First-principles data

RPBE//rev-vdW-DF2 gives the H-transfer step from adsorbed CHCHCHCHCCHO to the Ir(211) surface, CHCHCHCHCCHO* → CCHCHCHCCHO* + H* (remark: not checked against measurements) a ΔE of reaction with adsorbates at infinite separation of 0.25 eV.

r2SCAN predicts that an O atom (bonded to 1 In and 2 Ga; 3.15 Å from the defect) at an O vacancy holding one H (charge -1; as H on metal; the missing O was bonded to 3 In and 1 Zn; nearest metals Ga at 1.6 Å, In at 1.7 Å, In at 2.4 Å, Zn at 3.0 Å and In at 3.6 Å) in a-InGaZnO (In:Ga:Zn = 2:1:1) (remark: not checked against measurements; a learned potential made the glass; metals trap two of the electrons, and in HSE06 such forms are almost never as stable as charge +1; without the cell's charged background, about 0.2 eV higher per unit of positive charge; with the core hole its sign may differ) has an initial-state O 1s core-level shift (CLS) from the mean O binding energy in the defect-free film of -0.19 eV and an initial-state ΔBE(O 1s) vs. the same atom without the defect of -0.09 eV.

LAK on r2SCAN geometries gives an O atom (bonded to 1 In, 1 Ga and 1 Zn; 2.85 Å from the defect) at interstitial H (charge +1; as a hydroxyl; nearest metals Zn at 2.2 Å, Ga at 2.5 Å, In at 2.6 Å, In at 2.9 Å and In at 2.9 Å) in a-InGaZnO (In:Ga:Zn = 3:1:2) (remark: such values missed their lab check; a learned potential made the glass) a ¹⁷O quadrupolar coupling constant C_Q of 4.45 MHz.

PBEsol ΔSCF on r2SCAN+rVV10 geometries predicts that an F atom (bonded to Ta; one of 4 alike) of intact adsorbed TaF5 on amorphous Al2O3 with 7.2 OH groups/nm² (coverage 0.90 per nm²) (remark: not checked against measurements; one small patch, and a learned potential made the glass; the surface is metastable, as it has a lower form; a bond of the surface opens) has an EB(F 1s) − EB(F 1s of gaseous TaF5, site bonded to Ta at 1.88 Å) of -3.04 eV.

r2SCAN+rVV10 gives wurtzite GaN with La on 8.33% of the cation sites ((0001) film at +3% biaxial strain, one quasi-random Ga44La4N48 cell, uniform polarization reversal through the layered hexagonal structure) a transition-state volume per cation of 23.77 Å3, a ratio of lattice constants c/a at the transition state of 1.466 and a calculated bandgap (at the transition state) of 1.76 eV.

r2SCAN+rVV10 predicts that a substrate-free Hf0.5Zr0.5O2 film 5 cation layers thick, cut parallel to the (111) plane of the monoclinic P21/c crystal (Hf and Zr in alternate planes, with 1 × (O added as a peroxide) on each face per 49 Å² cell) (remark: not checked against measurements) has a surface stress component parallel to the 7.29 Å lattice vector (positive = tensile) of 2.21 N/m, a surface stress in the in-plane direction orthogonal to the 7.29 Å edge of the surface cell (positive values tensile) of 3.77 N/m and a shear surface stress abs(f12) (axis 1 along the 7.29 Å lattice vector) of 0.38 N/m.

r2SCAN ΔSCF on HSE06 geometries predicts that a Si atom (bonded to 3 Si at 2.34 to 2.35 Å and 1 Ge at 2.41 Å; 2.4 Å from the defect's centre; 6.0 Å into the Si0.75Ge0.25 from the Si0.75Ge0.25/SiO2 interface at the channel's lower face) at interstitial H (charge -1; 7.5 Å into the Si0.75Ge0.25 from the Si0.75Ge0.25/SiO2 interface at the channel's lower face) in a stack of HfO2/SiO2 gate stack on Si0.75Ge0.25(001) biaxially strained to Si (remark: atoms' shifts narrowly missed their lab check; one small model of the interface; the alloy is an ordered stand-in; the frozen core made Si's shifts 12% too large in test molecules) has a Si 2p binding energy shift referenced to the average in the interior of defect-free Si0.75Ge0.25 of -0.28 eV.

r2SCAN + Boltzmann transport (3- and 4-phonon and isotope scattering) predicts that monoclinic ZrO2 in P2_1/c (300 K, relaxation-time approximation) (remark: the host's anharmonic force constants fit less well than usual) has a phonon mean free path Λ corresponding to a normalized cumulative thermal conductivity of 10% of 2.5 nm, a phonon mean free path Λ corresponding to a normalized cumulative thermal conductivity of 50% of 27 nm and a phonon mean free path Λ corresponding to a normalized cumulative thermal conductivity of 90% of 240 nm.

a collision-limit estimate on ωB97M(2)//PBE0-D3(BJ) predicts that the gas-phase reaction [HfPh4]2 → 2 HfPh4 (remark: not checked against measurements) has a log10 k∞ (s⁻¹), upper bound, 200 °C of 10.2 and a log10 k∞ (s⁻¹), upper bound, 300 °C of 12.4.

RPBE//rev-vdW-DF2 gives the decomposition of adsorbed Si(CH3)2(OC(CH3)(CHC(CH3)(O))) to adsorbed Si(CH3)(OC(CH3)(CHC(CH3)(O))) and adsorbed CH3 on Mo(110) (remark: not checked against measurements) a ΔE of reaction with adsorbates at infinite separation of -0.35 eV.

HSE06 on r2SCAN geometries predicts that 3C-SiC (space group F-43m) with 1.56% of the Si atoms replaced by Te (7.6×10²⁰ cm⁻³) (periodic array of neutral dopants, at the undoped r2SCAN lattice, no spin-orbit coupling) (remark: not checked against measurements) has a VBM shift upon doping, with host-core alignment of -0.046 eV, a valence-band-edge spectral weight after doping of 98 %, a Te contribution to the valence band maximum of 0.3 %, a shift of the conduction band minimum on doping, referenced to the host atomic cores of -0.165 eV, a spectral weight PKm(k) of the conduction band edge state of 98 % and a projection of the CBM state onto Te of 7.8 %.

ωB97M-V/SMD//B3LYP-D4 predicts that the aqueous cleavage of the Si-O bond of Si(OCH3)2(CH2OC(O)(CH2CH2CH3))-OCH3 by acid hydrolysis with H3O⁺ (3 further explicit waters, etchant at 1 mol/L, associative path) (remark: this method missed its lab check; probably too high, as the hydronium must stay beside the bond) has a ΔG‡(25 °C, largest rise from reactants or any earlier minimum) of 66.6 kJ mol⁻¹, a per-bond log10 TST rate (rate in s⁻¹) for 1 M etchant at T = 25 °C of 1.1 and a base-10 logarithm of the second-order rate constant per bond in L/(mol·s) from the Eyring equation at 25 °C and infinite dilution of 1.1.

DD-RSH-CAM gives Pb_C in 4H-SiC (on the 2b site with 4 Si neighbours at a mean 1.88 Å) (remark: spin-orbit coupling matters here, and is left out) a (+2/+3) CTL above the VBM of 0.42 eV, a (+2/+3) CTL below the CBM of 2.92 eV, a (+1/+2) CTL above the VBM of 0.78 eV, a (+1/+2) CTL below the CBM of 2.55 eV, a (0/+1) CTL above the VBM of 1.25 eV and a (0/+1) CTL below the CBM of 2.09 eV.

r2SCAN predicts that vanadium replacing hafnium in m-HfO2 (net spin 2 μB at charge -1 and 3 μB at charge -2) (remark: such values missed their lab check) has a Franck–Condon energy EFC in final charge state -1, from the ground-state geometry of initial charge state -2 of 0.99 eV, a SHR in charge state -1, from the geometry of charge state -2 of 22, an effective phonon energy ħΩ in charge state -1, along the -1/-2 configuration coordinate of 37 meV and an effective phonon energy ħΩ in charge state -2, along the -1/-2 configuration coordinate of 34 meV.

HSE06 gives an interstitial H atom near the interface of a SiO2 layer on Si(111) (2.5 Å into the Si from interface 2, bonded to 2 Si at charge +1, bonded to 1 Si at charge -1) (remark: one site in one model; this method missed its lab check) an ε(+1/-1) − E_VBM, Si of 0.77 eV, a trap depth below the Si conduction band, +1/-1 transition of 0.35 eV, a thermodynamic transition level ε(+1/-1) relative to the valence band maximum of amorphous SiO2 of 4.42 eV and an EC − Et (+1/-1, a-SiO2) of 3.05 eV.

HSE06 ΔSCF gives a Si atom (bonded to 4 Si at 2.40 to 2.50 Å; 1.9 Å into the Si from the interface) in a stack of Si4O5N2/Si(001) stack (remark: atoms' shifts narrowly missed their lab check; one small model of the interface; the frozen core made Si's shifts 12% too large in test molecules) an EB − ⟨EB⟩ for Si 2p (average taken inside the Si layer) of 0.36 eV.

r2SCAN-D4/SMD//B3LYP-D4 predicts that the aqueous cleavage of the Hf-O bond of Hf(OH)3-OTi(OH)3 (a cluster model of doped or mixed HfO2) by H3PO4 (3 further explicit waters, etchant at 1 mol/L, a path on which the metal first binds the new group) (remark: this method missed its lab check; includes the metal's uptake of water; the metal may hold too few waters; forms with a further bridge, which can be much lower, were left out) has a relative free energy of the product complex (PC) at 25 °C, with the sum of the isolated reactants set to zero of -73.6 kJ mol⁻¹.

scalar-relativistic r2SCAN gives an isolated pair of neutral P and Tl atoms (lowest electronic state found) a ΔE from the lowest to the next-lowest electronic configuration found at R = 0.6 Å of 0.01 eV, a ΔE from the lowest to the next-lowest electronic configuration found at R = 0.7 Å of 0.31 eV, a ΔE from the lowest to the next-lowest electronic configuration found at R = 1.8 Å of 0.57 eV, a ΔE from the lowest to the next-lowest electronic configuration found at R = 2 Å of 0.17 eV, a ΔE from the lowest to the next-lowest electronic configuration found at R = 2.2 Å of 0.59 eV and a ΔE from the lowest to the next-lowest electronic configuration found at R = 2.4 Å of 0.10 eV.

a collision-limit estimate on ωB97M(2)//PBE0-D3(BJ) gives the gas-phase reaction Y(tBu)Cl2 → YCl2 + tBu (remark: not checked against measurements) a log10 k∞ (s⁻¹), upper bound, 200 °C of -7.5, a log10 k∞ (s⁻¹), upper bound, 300 °C of -2.8 and a log10 k∞ (s⁻¹), upper bound, 400 °C of 0.5.

DD-PBE0 predicts that oxygen interstitial (O_i) in amorphous InGaZnO4 (at a site where it rests at charge 0 as a peroxide ion, with O bonded to Ga at 1.98 Å, Zn at 2.23 Å, In at 2.25 Å, and O bonded to Ga at 1.97 Å, Zn at 2.43 Å, Fermi level at the conduction band minimum, against ½O2) (remark: a learned potential made the glass; not checked against measurements, and a related check on crystals missed; a single hole may be bound too weakly; one site in one model) has a formation energy at charge -1 of -0.42 eV.

PBE0-D3(BJ) gives gaseous AlMeCl2(py) (py: pyridine) an Al-C bond length (central atom to ligand) of 1.945 Å, an Al-Cl bond length (central atom to ligand) of 2.141 Å, an Al-N bond length (central atom to ligand) of 2.010 Å, a central Al atomic charge from intrinsic atomic orbitals of 1.01 e and a Bader charge of the central Al atom of 2.40 e.

PBEsol ΔSCF on r2SCAN+rVV10 geometries predicts that a C atom (bonded to 3 H and Al; one of 2 alike) of intact adsorbed AlMe3 on dehydrated a-SiO2 (strained, exposed Si sites, 1.4 free OH nm⁻²) (coverage 0.69 per nm²) (remark: not checked against measurements; one small patch, and a learned potential made the glass; the surface is metastable, as it has a lower form; partly dissociated, with a bond stretched by over 18%; at best metastable, as a reacted form is lower) has a C 1s core-electron binding energy shift (ΔCEBE) relative to C attached to 3 H and Al in an isolated Al(CH3)3 molecule of 0.18 eV.

r2SCAN+rVV10 gives AlH3(NMe3) adsorbed on bare NiAl(110) (coverage 1.08 per nm², intact) an adsorption-induced deformation energy of the surface of 0.48 eV, a distortion energy of the adsorbate, E_dist,ads of 0.96 eV, an adsorbate-surface interaction energy relative to the deformed fragments of -3.75 eV and a nonlocal vdW term of the adsorption energy of -0.43 eV.

optB88-vdW on rev-vdW-DF2 geometries gives an ordered monolayer of the alkene C12H7F17 (Si-H* + R-CH=CH2 → Si-CH2CH2R*, R = 1H,1H,2H,2H-perfluorodecyl) on Si(111), with one H on each top Si atom (3.13 molecules per nm², 2 per cell) (remark: this kind of calculation missed its lab check; such changes were mostly too negative) a surface-dipole contribution to the work function change on coating (vacuum-level step, no band bending) of 0.67 eV.

PBEsol gives PbPdCa in Pnma (r2SCAN structure, axes b < a < c) a ⟨vF⟩ of 5.43 ×10⁵ m/s.

r2SCAN molecular dynamics predicts that the recoil ejection of CuCl from the surface of pristine Cu(110) after an uptake of 1.4 Cl atoms nm⁻² (kick along the outward normal to the group CuCl as a whole with ligands that it shared with its neighbours, which has 7 Cu-Cu and 1 Cl-Cu bonds to the surface and whose Cu lies 1.83 Å below the highest atom, 0.72 nm² cell at 0 K, one trajectory after a recoil of 4.452 eV) has a CuCl center-of-mass kinetic energy along the surface normal at 273.79 fs of 0.07 eV.

r2SCAN-D4//ωB97X-D3(BJ) predicts that the reaction MoH2Cl4(g) → MoH2Cl3(g) + Cl(g) (remark: not checked against measurements; the neutral has a lower form) has a dissociation energy at 0 K of 2.15 eV.

r2SCAN-D4//rev-vdW-DF2 predicts that gaseous InC4H13N2 in the saturated vapor over solid In2(C2H7N2)2(Me)4 (C2H7N2 has SMILES CN(C)[NH-]) (molecular crystal, space group P-1, 1 formula unit per primitive cell, hypothetical packing copied from the Ga analogue) (remark: the same calculation in rev-vdW-DF2 missed its lab check on differences between like compounds; melting and decomposition are ignored; this method overstates metal-organics' vapor pressures, on average over tenfold; the real compound may be bridged, and far less volatile) has a gas-phase mole fraction at the 1 Torr saturation temperature of 9.7e-10.

HSE06+rVV10 on r2SCAN+rVV10 geometries gives Cu single atom on free-standing 1L h-BN with a four-atom vacancy cluster (one N plus three neighbours) terminated by 6 H, one per rim atom (remark: not checked against measurements) a barrier to cross the sheet from its landing position of 0.71 eV.

HSE06 gives Ge,Ti-codoped polar orthorhombic Hf0.5Zr0.5O2 (Pca2₁) with 3.12% Ge and 3.12% Ti on the cation sites (stress-free, one quasi-random Hf15Zr15GeTiO64 cell, single domain, axis 1 the long one and 3 along the polarization as counted from fluorite) (remark: not checked against measurements) a piezoelectric tensor component e33 of -1.71 C/m2, a piezoelectric tensor component e31 of -2.98 C/m2, a piezoelectric tensor component e32 of -1.90 C/m2, a piezoelectric tensor component e15 of -0.58 C/m2 and a piezoelectric tensor component e24 of 0.72 C/m2.

r2SCAN+rVV10 gives a surface F atom (bonded to 2 La; 0.1 Å below the surface's top heavy atom; one of 3 alike) of fluorinated hexagonal La2O3(0001), with 15.0 F per nm² (remark: one of several forms of this termination; the surface is metastable, as it has a lower form) a shortest F–La bond length of 2.32 Å and a longest F-La bond distance of 2.33 Å.

B2GP-PLYP-D3(BJ)//ωB97X-D3(BJ) predicts that the gas-phase dissociative ionization e⁻ + Li(Me-amd) → Li + Me-amd⁺ (rearranged) + 2 e⁻ (Me-amd: N,N'-dimethylacetamidinato) (remark: not checked against measurements) has a thermochemical reaction threshold ΔE(0 K) of 11.93 eV.